We ran PBE0-D4//rev-vdW-DF2 on solid Fe(tmeda)(C6H14N3)2 (C6H14N3 has SMILES CC[N-]N=NC(C)(C)C) (molecular crystal, space group Pna21, 4 formula units per primitive cell, an ordered model of a disordered crystal) (remark: the same calculation in rev-vdW-DF2 missed its lab check on differences between like compounds) and found that its vibrationless sublimation energy Δ$_{sub}$E at 0 K is 106.2 kJ mol⁻¹, its enthalpy of sublimation at 298 K, estimated as the static sublimation energy minus 2RT is 101.2 kJ mol⁻¹ and its static sublimation energy (D4 dispersion term only) is 120.2 kJ mol⁻¹.
We ran r2SCAN-D4//rev-vdW-DF2 on Cu$_{4}$(O$_{2}$CCF$_{3}$)$_{4}$(s) → Cu$_{4}$(O$_{2}$CCF$_{3}$)$_{4}$(g) (ordered model of a disordered molecular solid, P21/c symmetry, primitive-cell Z = 4) (remark: the same calculation in rev-vdW-DF2 missed its lab check on differences between like compounds) and found that its vibrationless sublimation energy Δ$_{sub}$E at 0 K is 167.2 kJ mol⁻¹, its enthalpy of sublimation at 298 K, estimated as the static sublimation energy minus 2RT is 162.3 kJ mol⁻¹ and its static sublimation energy (D4 dispersion term only) is 84.0 kJ mol⁻¹.
When solid C8H20O2Si (SMILES CC(C)(C)[Si](O)(O)C(C)(C)C) (molecular crystal, space group C2/c, 8 formula units per primitive cell) is calculated with r2SCAN-D4//rev-vdW-DF2 (remark: the same calculation in rev-vdW-DF2 missed its lab check on differences between like compounds), the vibrationless sublimation energy Δ$_{sub}$E at 0 K is 108.5 kJ mol⁻¹, the enthalpy of sublimation at 298 K, estimated as the static sublimation energy minus 2RT is 103.6 kJ mol⁻¹ and the static sublimation energy (D4 dispersion term only) is 46.7 kJ mol⁻¹.
When solid Y(bipy)(hfac)3 (hypothetical molecular solid isotypic with the dysprosium analogue, ordered approximant of a disordered crystal, P21/c, Z(primitive) = 8) is calculated with r2SCAN-D4//rev-vdW-DF2 (remark: the same calculation in rev-vdW-DF2 missed its lab check on differences between like compounds), the vibrationless sublimation energy Δ$_{sub}$E at 0 K is 160.7 kJ mol⁻¹, the enthalpy of sublimation at 298 K, estimated as the static sublimation energy minus 2RT is 155.7 kJ mol⁻¹ and the static sublimation energy (D4 dispersion term only) is 104.1 kJ mol⁻¹.
When solid Zr(C15H39N4Si3)(Me) (C15H39N4Si3 has SMILES C[Si](C)(C)[N-]CCN(CC[N-][Si](C)(C)C)CC[N-][Si](C)(C)C) (molecular crystal, space group Pbca, Z = 8) is calculated with PBE0-D4//rev-vdW-DF2 (remark: the same calculation in rev-vdW-DF2 missed its lab check on differences between like compounds), the vibrationless sublimation energy Δ$_{sub}$E at 0 K is 104.3 kJ mol⁻¹, the enthalpy of sublimation at 298 K, estimated as the static sublimation energy minus 2RT is 99.3 kJ mol⁻¹ and the static sublimation energy (D4 dispersion term only) is 124.6 kJ mol⁻¹.
We ran rev-vdW-DF2 on solid Hf(C6H6NO)2(OtBu)2 (C6H6NO has SMILES [O-]Cc1ccccn1) (molecular crystal, sp. gr. P21/c, Z(primitive) = 8, assumed isotypic with the Ti analogue) (remark: this method missed its lab check on differences between like compounds; this functional's sublimation energies depend on the pseudopotentials) and found that its vibrationless sublimation energy Δ$_{sub}$E at 0 K is 155.9 kJ mol⁻¹, its enthalpy of sublimation at 298 K, estimated as the static sublimation energy minus 2RT is 150.9 kJ mol⁻¹, its ΔE (crystal → unrelaxed gas-phase molecules) is 166.0 kJ mol⁻¹ and its negative of the intramolecular strain energy in the crystal is -10.1 kJ mol⁻¹.
When the solid-to-gas transition 2 Dy(C$_{5}$H$_{5}$)$_{2}$Cl → Dy$_{2}$C$_{20}$Cl$_{2}$H$_{20}$ (chain structure, space group P212121, 4 formula units per primitive cell) is calculated with rev-vdW-DF2 (remark: this method missed its lab check on differences between like compounds; this functional's sublimation energies depend on the pseudopotentials), the vibrationless sublimation energy Δ$_{sub}$E at 0 K is 151.6 kJ mol⁻¹ and the heat of sublimation at 298 K is 145.3 kJ mol⁻¹.
When solid Tm(C17H29)2(BH4) (C17H29 has SMILES CC(C)(C)c1cc(C(C)(C)C)[c-](C(C)(C)C)c1) (molecular solid crystallizing in C2/c, primitive cell containing 2 formula units) is calculated with r2SCAN+rVV10//rev-vdW-DF2 (remark: the same calculation in rev-vdW-DF2 missed its lab check on differences between like compounds), the vibrationless sublimation energy Δ$_{sub}$E at 0 K is 165.5 kJ mol⁻¹ and the enthalpy of sublimation at 298 K, estimated as the static sublimation energy minus 2RT is 160.5 kJ mol⁻¹.
When the sublimation 2 Ho(O2CtBu)3(s) → Ho2C30H54O12(g) (chain structure, space group P63/m, an ordered model of a disordered crystal) is calculated with r2SCAN+rVV10//rev-vdW-DF2 (remark: the same calculation in rev-vdW-DF2 missed its lab check on differences between like compounds; the volume may be wrong, to judge by measurements), the vibrationless sublimation energy Δ$_{sub}$E at 0 K is 320.9 kJ mol⁻¹ and the heat of sublimation at 298 K is 316.3 kJ mol⁻¹.
We ran r2SCAN+rVV10//rev-vdW-DF2 on solid Fe(C8H12ISi)2 (C8H12ISi has SMILES C[Si](C)(C)[c-]1ccc(I)c1) (molecular solid crystallizing in P21/c, primitive cell containing 4 formula units) (remark: the same calculation in rev-vdW-DF2 missed its lab check on differences between like compounds) and found that its vibrationless sublimation energy Δ$_{sub}$E at 0 K is 126.7 kJ mol⁻¹ and its enthalpy of sublimation at 298 K, estimated as the static sublimation energy minus 2RT is 121.8 kJ mol⁻¹.
We ran r2SCAN+rVV10//rev-vdW-DF2 on solid Fe(C5Me5)(C11H11) (C11H11 has SMILES Cc1ccc(C)[c-]2cccc12) (molecular crystal, space group P21/c, 4 formula units per primitive cell) (remark: the same calculation in rev-vdW-DF2 missed its lab check on differences between like compounds) and found that its vibrationless sublimation energy Δ$_{sub}$E at 0 K is 127.9 kJ mol⁻¹ and its enthalpy of sublimation at 298 K, estimated as the static sublimation energy minus 2RT is 123.0 kJ mol⁻¹.
When solid C9H19BN2 (SMILES [BH3-]c1n(C(C)C)cc[n+]1C(C)C) (molecular crystal, space group P21/c, 4 formula units per primitive cell) is calculated with r2SCAN-D4//rev-vdW-DF2 (remark: the same calculation in rev-vdW-DF2 missed its lab check on differences between like compounds), the vibrationless sublimation energy Δ$_{sub}$E at 0 K is 106.1 kJ mol⁻¹, the heat of sublimation at 298 K is 99.7 kJ mol⁻¹ and the static sublimation energy (D4 dispersion term only) is 49.0 kJ mol⁻¹.
When solid C12H36ClN2SbSi4 (SMILES C[Si](C)(C)[N]([Sb]([Cl])[N]([Si](C)(C)C)[Si](C)(C)C)[Si](C)(C)C) (molecular crystal, space group P21/c, 4 formula units per primitive cell) is calculated with rev-vdW-DF2 (remark: this method missed its lab check on differences between like compounds; this functional's sublimation energies depend on the pseudopotentials), the vibrationless sublimation energy Δ$_{sub}$E at 0 K is 125.9 kJ mol⁻¹, the enthalpy of sublimation at 298 K, estimated as the static sublimation energy minus 2RT is 120.9 kJ mol⁻¹, the ΔE (crystal → unrelaxed gas-phase molecules) is 133.6 kJ mol⁻¹ and the negative of the intramolecular strain energy in the crystal is -7.7 kJ mol⁻¹.
When solid C6H14S2Te (SMILES CC(C)S[Te]SC(C)C) (molecular solid crystallizing in P-1, primitive cell containing 2 formula units) is calculated with PBE0-D4//rev-vdW-DF2 (remark: the same calculation in rev-vdW-DF2 missed its lab check on differences between like compounds), the vibrationless sublimation energy Δ$_{sub}$E at 0 K is 96.1 kJ mol⁻¹, the heat of sublimation at 298 K is 91.8 kJ mol⁻¹ and the static sublimation energy (D4 dispersion term only) is 95.9 kJ mol⁻¹.
When the sublimation 1/2 Al2(tBu)4(CH5N2)2(s) → AlC9H23N2(g) (CH5N2 has SMILES CN[NH-]) (molecular crystal, sp. gr. P21/c, Z(primitive) = 4, assumed isotypic with the Ga analogue) is calculated with r2SCAN+rVV10//rev-vdW-DF2 (remark: the same calculation in rev-vdW-DF2 missed its lab check on differences between like compounds), the vibrationless sublimation energy Δ$_{sub}$E at 0 K is 174.9 kJ mol⁻¹ and the enthalpy of sublimation at 298 K, estimated as the static sublimation energy minus 2RT is 169.9 kJ mol⁻¹.
We ran r2SCAN+rVV10//rev-vdW-DF2 on the sublimation 1/2 Mg2(C10H18N2P)4(s) → MgC20H36N4P2(g) (C10H18N2P has SMILES CC(C)(C)c1n[n-]c(C(C)(C)C)p1) (ordered model of a disordered molecular solid, P21/c symmetry, primitive-cell Z = 2) (remark: the same calculation in rev-vdW-DF2 missed its lab check on differences between like compounds) and found that its vibrationless sublimation energy Δ$_{sub}$E at 0 K is 228.3 kJ mol⁻¹ and its enthalpy of sublimation at 298 K, estimated as the static sublimation energy minus 2RT is 223.3 kJ mol⁻¹.
When solid C8H24B2N2 (SMILES CC(C)(C)[NH+]1[BH2-][NH+](C(C)(C)C)[BH2-]1) (molecular crystal, space group Pbca, Z = 4) is calculated with rev-vdW-DF2 (remark: this method missed its lab check on differences between like compounds; this functional's sublimation energies depend on the pseudopotentials), the vibrationless sublimation energy Δ$_{sub}$E at 0 K is 98.9 kJ mol⁻¹, the heat of sublimation at 298 K is 94.7 kJ mol⁻¹, the ΔE (crystal → unrelaxed gas-phase molecules) is 101.2 kJ mol⁻¹ and the negative of the intramolecular strain energy in the crystal is -2.2 kJ mol⁻¹.
When the sublimation Ga2(C12H26N2O2)2(Me)2(s) → Ga2(C12H26N2O2)2(Me)2(g) (C12H26N2O2 has SMILES CN(C)CCN(CC(C)(C)[O-])CC(C)(C)[O-]) (molecular crystal, space group P21/c, 2 formula units per primitive cell, hypothetical packing copied from the Al analogue) is calculated with r2SCAN-D4//rev-vdW-DF2 (remark: the same calculation in rev-vdW-DF2 missed its lab check on differences between like compounds), the vibrationless sublimation energy Δ$_{sub}$E at 0 K is 163.4 kJ mol⁻¹, the enthalpy of sublimation at 298 K, estimated as the static sublimation energy minus 2RT is 158.4 kJ mol⁻¹ and the static sublimation energy (D4 dispersion term only) is 110.5 kJ mol⁻¹.
We ran rev-vdW-DF2 on solid Fe(C5H4I)(C5H5) (C5H4I has SMILES Ic1cc[cH-]c1) (molecular crystal, space group Pc, 4 formula units per primitive cell) (remark: this method missed its lab check on differences between like compounds; this functional's sublimation energies depend on the pseudopotentials) and found that its vibrationless sublimation energy Δ$_{sub}$E at 0 K is 93.4 kJ mol⁻¹, its heat of sublimation at 298 K is 88.7 kJ mol⁻¹, its ΔE (crystal → unrelaxed gas-phase molecules) is 94.2 kJ mol⁻¹ and its negative of the intramolecular strain energy in the crystal is -0.8 kJ mol⁻¹.
When solid Ca(C5Me5)2(thf)2 (molecular crystal, sp. gr. C2/c, Z(primitive) = 4, assumed isotypic with the Sr analogue) is calculated with PBE0-D4//rev-vdW-DF2 (remark: the same calculation in rev-vdW-DF2 missed its lab check on differences between like compounds), the vibrationless sublimation energy Δ$_{sub}$E at 0 K is 141.4 kJ mol⁻¹, the enthalpy of sublimation at 298 K, estimated as the static sublimation energy minus 2RT is 136.5 kJ mol⁻¹ and the static sublimation energy (D4 dispersion term only) is 150.9 kJ mol⁻¹.
We ran r2SCAN-D4//rev-vdW-DF2 on solid Fe(hfac)2(thf)2 (molecular crystal, space group Pna21, 8 formula units per primitive cell) (remark: the same calculation in rev-vdW-DF2 missed its lab check on differences between like compounds) and found that its vibrationless sublimation energy Δ$_{sub}$E at 0 K is 136.8 kJ mol⁻¹, its enthalpy of sublimation at 298 K, estimated as the static sublimation energy minus 2RT is 131.9 kJ mol⁻¹ and its static sublimation energy (D4 dispersion term only) is 82.6 kJ mol⁻¹.
When the sublimation Ti2(C5Me5)2F6(s) → Ti2(C5Me5)2F6(g) (molecular solid crystallizing in P21/c, primitive cell containing 6 formula units) is calculated with r2SCAN+rVV10//rev-vdW-DF2 (remark: the same calculation in rev-vdW-DF2 missed its lab check on differences between like compounds), the vibrationless sublimation energy Δ$_{sub}$E at 0 K is 153.0 kJ mol⁻¹ and the enthalpy of sublimation at 298 K, estimated as the static sublimation energy minus 2RT is 148.1 kJ mol⁻¹.
We ran r2SCAN-D4//rev-vdW-DF2 on the sublimation 1/2 Al2(CH2SiMe3)4(OSiMe3)2(s) → AlC11H31OSi3(g) (CH2SiMe3 has SMILES C[Si](C)(C)[CH2-]) (molecular crystal, sp. gr. P-1, Z(primitive) = 2, assumed isotypic with the In analogue) (remark: the same calculation in rev-vdW-DF2 missed its lab check on differences between like compounds) and found that its vibrationless sublimation energy Δ$_{sub}$E at 0 K is 178.3 kJ mol⁻¹ and its enthalpy of sublimation at 298 K, estimated as the static sublimation energy minus 2RT is 173.4 kJ mol⁻¹.
We ran r2SCAN+rVV10//rev-vdW-DF2 on the sublimation 1/4 Mg4(OiPr)4(Me)4(s) → MgC4H10O(g) (molecular crystal, space group P2/c, 2 formula units per primitive cell) (remark: the same calculation in rev-vdW-DF2 missed its lab check on differences between like compounds) and found that its vibrationless sublimation energy Δ$_{sub}$E at 0 K is 249.1 kJ mol⁻¹ and its heat of sublimation at 298 K is 243.8 kJ mol⁻¹.